Simulation summary

We ran PBEsol on Ga3AlO6 in R3 (+3.6% uniaxial strain along [11-20]) and found that its elastic strain energy is 11.06 meV atom⁻¹ and its uniaxial stress (tension positive) is 10.67 GPa.